Relaxed structures from a DFT study of SiH3 adsorbed on Mo(321) precovered with 7.2 Cl per nm²

They can include metastable forms and reference structures, such as a clean host or a free molecule. Learned potentials proposed many of the starting structures, and made any amorphous part.

A slab (Cl8H3Mo66Si), relaxed in rev-vdW-DF2 with the first 30 atoms held:
78
Lattice="9.9571 0 0 -1.9914 11.1768 0 0 0 22.5" pbc="T T F"
Mo 0 0 6
Mo 7.966 1.863 6
Mo 5.974 3.726 6
Mo 3.983 5.588 6
Mo 1.991 7.451 6
Mo 0 9.314 6
Mo 2.987 0.532 6.841
Mo 0.996 2.395 6.841
Mo 8.961 4.258 6.841
Mo 6.97 6.121 6.841
Mo 4.978 7.983 6.841
Mo 2.987 9.846 6.841
Mo 5.974 1.065 7.683
Mo 3.983 2.927 7.683
Mo 1.991 4.79 7.683
Mo 0 6.653 7.683
Mo 7.966 8.516 7.683
Mo 5.974 10.379 7.683
Mo 8.961 1.597 8.525
Mo 6.97 3.46 8.525
Mo 4.978 5.322 8.525
Mo 2.987 7.185 8.525
Mo 0.996 9.048 8.525
Mo -0.996 10.911 8.525
Mo 3.983 0.266 9.366
Mo 1.991 2.129 9.366
Mo 0 3.992 9.366
Mo 7.966 5.854 9.366
Mo 5.974 7.717 9.366
Mo 3.983 9.58 9.366
Mo 6.984 0.799 10.181
Mo 4.983 2.674 10.227
Mo 2.991 4.537 10.226
Mo 1.007 6.4 10.224
Mo -0.967 8.241 10.201
Mo 6.996 10.113 10.209
Mo 0.042 1.319 11.011
Mo 7.997 3.185 11.067
Mo 6.003 5.049 11.059
Mo 3.998 6.89 11.083
Mo 2.03 8.754 11.086
Mo 0.059 10.626 11.066
Mo 5.012 9.31 11.847
Mo 3.004 1.895 11.856
Mo 1 3.725 11.892
Mo -0.962 5.585 11.925
Mo 6.981 7.422 11.857
Mo 3.008 11.158 11.926
Mo 7.966 0.498 12.736
Mo 5.976 2.329 12.692
Mo 8.03 9.799 12.674
Mo 4.01 4.181 12.806
Mo 2.02 6.048 12.838
Mo 0.014 7.927 12.806
Mo 5.011 6.707 13.444
Mo 1.005 1.032 13.504
Mo 8.975 2.871 13.464
Mo 1.041 10.548 13.504
Mo 6.96 4.736 13.606
Mo 3.059 8.515 13.578
Mo 1.973 3.434 14.296
Mo -0.215 5.254 14.343
Mo 7.886 7.241 14.328
Mo 6.093 9.014 14.28
Mo 4.029 10.966 14.293
Mo 3.963 1.577 14.432
Si 9.018 0.206 15.042
Cl 0.974 8.738 15.084
H 0.734 0.351 15.21
Cl 5.035 4.97 15.171
Cl 1.945 5.667 15.43
Cl 8.136 3.65 15.627
H 7.073 9.783 15.65
Cl 4.172 8.985 15.922
Cl 5.606 1.19 16.229
H 8.721 0.763 16.402
Cl 2.681 2.444 16.401
Cl -1.174 6.675 16.429

A slab (Cl8H3Mo66Si), relaxed in rev-vdW-DF2 with the first 30 atoms held:
78
Lattice="9.9571 0 0 -1.9914 11.1768 0 0 0 22.5" pbc="T T F"
Mo 0 0 6
Mo 7.966 1.863 6
Mo 5.974 3.726 6
Mo 3.983 5.588 6
Mo 1.991 7.451 6
Mo 0 9.314 6
Mo 2.987 0.532 6.841
Mo 0.996 2.395 6.841
Mo 8.961 4.258 6.841
Mo 6.97 6.121 6.841
Mo 4.978 7.983 6.841
Mo 2.987 9.846 6.841
Mo 5.974 1.065 7.683
Mo 3.983 2.927 7.683
Mo 1.991 4.79 7.683
Mo 0 6.653 7.683
Mo 7.966 8.516 7.683
Mo 5.974 10.379 7.683
Mo 8.961 1.597 8.525
Mo 6.97 3.46 8.525
Mo 4.978 5.322 8.525
Mo 2.987 7.185 8.525
Mo 0.996 9.048 8.525
Mo -0.996 10.911 8.525
Mo 3.983 0.266 9.366
Mo 1.991 2.129 9.366
Mo 0 3.992 9.366
Mo 7.966 5.854 9.366
Mo 5.974 7.717 9.366
Mo 3.983 9.58 9.366
Mo 6.981 0.795 10.177
Mo 4.986 2.667 10.225
Mo 3 4.54 10.219
Mo 1.013 6.406 10.233
Mo -0.971 8.243 10.21
Mo 6.993 10.113 10.219
Mo 0.037 1.321 11.026
Mo 7.998 3.169 11.025
Mo 6.018 5.045 11.077
Mo 4.012 6.9 11.091
Mo 2.021 8.755 11.085
Mo 0.052 10.621 11.076
Mo 4.995 9.307 11.833
Mo 3.009 1.885 11.858
Mo 1.017 3.723 11.862
Mo -0.958 5.586 11.898
Mo 6.995 7.447 11.894
Mo 3.001 11.16 11.93
Mo 7.96 0.485 12.74
Mo 5.988 2.324 12.694
Mo 7.986 9.794 12.714
Mo 4.006 4.17 12.797
Mo 2.044 6.045 12.815
Mo -0.023 7.93 12.825
Mo 1.005 1.036 13.485
Mo 8.953 2.989 13.507
Mo 6.966 4.762 13.47
Mo 5.027 6.758 13.487
Mo 1.015 10.534 13.521
Mo 3.034 8.523 13.575
Mo 1.979 3.422 14.295
Mo -0.139 5.252 14.317
Mo 5.984 9.008 14.307
Mo 4.051 10.949 14.296
Mo 3.943 1.584 14.419
Mo 7.952 7.171 14.391
Si 8.875 0.898 15.051
Cl 5.127 4.924 15.138
Cl 0.913 8.713 15.103
H 0.563 0.66 15.248
H 8.623 2.579 15.297
Cl 2.005 5.663 15.456
Cl 4.063 9.041 15.978
Cl 5.644 1.253 16.182
Cl 7.458 8.763 16.23
Cl 2.705 2.45 16.406
Cl 8.7 5.827 16.386
H 8.608 0.561 16.48

A slab (Cl8H3Mo66Si), relaxed in rev-vdW-DF2 with the first 30 atoms held:
78
Lattice="9.9571 0 0 -1.9914 11.1768 0 0 0 22.5" pbc="T T F"
Mo 0 0 6
Mo 7.966 1.863 6
Mo 5.974 3.726 6
Mo 3.983 5.588 6
Mo 1.991 7.451 6
Mo 0 9.314 6
Mo 2.987 0.532 6.841
Mo 0.996 2.395 6.841
Mo 8.961 4.258 6.841
Mo 6.97 6.121 6.841
Mo 4.978 7.983 6.841
Mo 2.987 9.846 6.841
Mo 5.974 1.065 7.683
Mo 3.983 2.927 7.683
Mo 1.991 4.79 7.683
Mo 0 6.653 7.683
Mo 7.966 8.516 7.683
Mo 5.974 10.379 7.683
Mo 8.961 1.597 8.525
Mo 6.97 3.46 8.525
Mo 4.978 5.322 8.525
Mo 2.987 7.185 8.525
Mo 0.996 9.048 8.525
Mo -0.996 10.911 8.525
Mo 3.983 0.266 9.366
Mo 1.991 2.129 9.366
Mo 0 3.992 9.366
Mo 7.966 5.854 9.366
Mo 5.974 7.717 9.366
Mo 3.983 9.58 9.366
Mo 6.977 0.811 10.199
Mo 4.992 2.66 10.203
Mo 2.997 4.545 10.232
Mo 1.009 6.399 10.236
Mo -0.975 8.245 10.218
Mo 6.997 10.12 10.207
Mo 0.037 1.319 11.02
Mo 6.014 5.037 11.048
Mo 8.007 3.185 11.077
Mo 4.006 6.911 11.085
Mo 2.029 8.742 11.111
Mo 0.046 10.63 11.055
Mo 3.017 1.894 11.85
Mo 7.001 7.468 11.847
Mo 5.008 9.292 11.85
Mo 1.001 3.71 11.883
Mo -0.975 5.606 11.922
Mo 3.019 11.173 11.89
Mo 7.993 0.472 12.694
Mo 3.996 4.184 12.712
Mo 7.989 9.768 12.734
Mo 5.956 2.348 12.793
Mo 1.96 5.979 12.844
Mo -0.002 7.929 12.832
Mo 1.017 10.527 13.44
Mo 1 1.073 13.504
Mo 8.933 2.925 13.495
Mo 6.95 4.927 13.477
Mo 4.979 6.619 13.452
Mo 3.014 8.589 13.608
Mo 6.006 9.112 14.323
Mo 4.024 10.827 14.261
Mo 3.993 1.585 14.377
Mo 1.927 3.361 14.358
Mo -0.059 5.243 14.398
Mo 7.848 7.091 14.414
Si 8.964 0.331 15.029
Cl 6.945 3.159 15.121
Cl 3.124 6.607 15.107
Cl 0.945 8.832 15.115
H 0.674 0.544 15.254
H 6.947 10.01 15.658
Cl 3.609 3.237 16.149
Cl 5.115 0.415 16.334
H 8.616 0.994 16.33
Cl 0.463 3.688 16.288
Cl 6.181 7.594 16.251
Cl -0.781 6.528 16.361

A slab (Cl8H3Mo66Si), relaxed in rev-vdW-DF2 with the first 30 atoms held:
78
Lattice="9.9571 0 0 -1.9914 11.1768 0 0 0 22.5" pbc="T T F"
Mo 0 0 6
Mo 7.966 1.863 6
Mo 5.974 3.726 6
Mo 3.983 5.588 6
Mo 1.991 7.451 6
Mo 0 9.314 6
Mo 2.987 0.532 6.841
Mo 0.996 2.395 6.841
Mo 8.961 4.258 6.841
Mo 6.97 6.121 6.841
Mo 4.978 7.983 6.841
Mo 2.987 9.846 6.841
Mo 5.974 1.065 7.683
Mo 3.983 2.927 7.683
Mo 1.991 4.79 7.683
Mo 0 6.653 7.683
Mo 7.966 8.516 7.683
Mo 5.974 10.379 7.683
Mo 8.961 1.597 8.525
Mo 6.97 3.46 8.525
Mo 4.978 5.322 8.525
Mo 2.987 7.185 8.525
Mo 0.996 9.048 8.525
Mo -0.996 10.911 8.525
Mo 3.983 0.266 9.366
Mo 1.991 2.129 9.366
Mo 0 3.992 9.366
Mo 7.966 5.854 9.366
Mo 5.974 7.717 9.366
Mo 3.983 9.58 9.366
Mo 6.982 0.801 10.175
Mo 4.984 2.668 10.225
Mo 3 4.545 10.223
Mo 1.014 6.404 10.234
Mo -0.975 8.244 10.21
Mo 6.995 10.113 10.212
Mo 0.04 1.329 11.022
Mo 7.994 3.174 11.023
Mo 6.007 5.052 11.091
Mo 4.012 6.896 11.118
Mo 2.021 8.761 11.073
Mo 0.054 10.619 11.069
Mo 5.007 9.3 11.818
Mo 3.012 1.885 11.855
Mo 1.013 3.727 11.865
Mo -0.965 5.589 11.891
Mo 6.978 7.448 11.914
Mo 3.005 11.166 11.914
Mo 7.976 0.497 12.719
Mo 5.991 2.315 12.707
Mo 7.998 9.825 12.707
Mo 3.997 4.154 12.808
Mo 2.023 6.033 12.821
Mo -0.021 7.933 12.822
Mo 1.012 1.049 13.483
Mo 8.954 2.992 13.504
Mo 6.961 4.776 13.465
Mo 2.984 8.553 13.538
Mo 1.029 10.535 13.511
Mo 4.999 6.753 13.578
Mo 1.99 3.405 14.3
Mo -0.169 5.261 14.323
Mo 5.995 9.083 14.271
Mo 4.095 10.909 14.267
Mo 3.937 1.569 14.432
Mo 7.984 7.182 14.381
Si 8.886 0.888 15.042
Cl 5.133 4.803 15.128
Cl 0.951 8.733 15.119
H 0.576 0.687 15.25
H 8.632 2.581 15.289
Cl 1.963 5.614 15.482
Cl 4.215 8.002 15.752
Cl 7.496 8.819 16.193
Cl 5.513 0.9 16.271
Cl 2.732 2.454 16.417
Cl 8.666 5.832 16.397
H 8.611 0.586 16.477

A slab (Cl8H3Mo66Si), relaxed in rev-vdW-DF2 with the first 30 atoms held:
78
Lattice="9.9571 0 0 -1.9914 11.1768 0 0 0 22.5" pbc="T T F"
Mo 0 0 6
Mo 7.966 1.863 6
Mo 5.974 3.726 6
Mo 3.983 5.588 6
Mo 1.991 7.451 6
Mo 0 9.314 6
Mo 2.987 0.532 6.841
Mo 0.996 2.395 6.841
Mo 8.961 4.258 6.841
Mo 6.97 6.121 6.841
Mo 4.978 7.983 6.841
Mo 2.987 9.846 6.841
Mo 5.974 1.065 7.683
Mo 3.983 2.927 7.683
Mo 1.991 4.79 7.683
Mo 0 6.653 7.683
Mo 7.966 8.516 7.683
Mo 5.974 10.379 7.683
Mo 8.961 1.597 8.525
Mo 6.97 3.46 8.525
Mo 4.978 5.322 8.525
Mo 2.987 7.185 8.525
Mo 0.996 9.048 8.525
Mo -0.996 10.911 8.525
Mo 3.983 0.266 9.366
Mo 1.991 2.129 9.366
Mo 0 3.992 9.366
Mo 7.966 5.854 9.366
Mo 5.974 7.717 9.366
Mo 3.983 9.58 9.366
Mo 6.984 0.799 10.181
Mo 4.984 2.674 10.227
Mo 2.991 4.536 10.226
Mo 1.007 6.4 10.224
Mo -0.966 8.241 10.201
Mo 6.996 10.113 10.208
Mo 0.042 1.319 11.011
Mo 7.997 3.184 11.067
Mo 6.003 5.048 11.059
Mo 3.998 6.89 11.083
Mo 2.03 8.754 11.086
Mo 0.059 10.626 11.066
Mo 5.013 9.309 11.846
Mo 3.004 1.894 11.856
Mo 1 3.725 11.891
Mo -0.962 5.585 11.925
Mo 6.981 7.421 11.857
Mo 3.008 11.158 11.926
Mo 7.967 0.497 12.737
Mo 5.976 2.329 12.693
Mo 8.031 9.798 12.673
Mo 4.011 4.179 12.807
Mo 2.019 6.047 12.838
Mo 0.014 7.926 12.806
Mo 5.01 6.707 13.445
Mo 1.005 1.032 13.504
Mo 8.975 2.87 13.464
Mo 1.042 10.547 13.504
Mo 6.959 4.736 13.605
Mo 3.057 8.514 13.576
Mo 1.974 3.431 14.296
Mo -0.217 5.253 14.343
Mo 7.887 7.241 14.329
Mo 6.095 9.013 14.278
Mo 4.03 10.964 14.293
Mo 3.962 1.576 14.432
Si 9.017 0.206 15.044
Cl 0.975 8.738 15.085
H 0.73 0.356 15.213
Cl 5.035 4.972 15.173
Cl 1.944 5.663 15.428
Cl 8.134 3.645 15.626
H 7.084 9.781 15.643
Cl 4.175 8.978 15.921
Cl 5.6 1.182 16.232
H 8.717 0.762 16.404
Cl 2.68 2.443 16.401
Cl -1.169 6.668 16.428
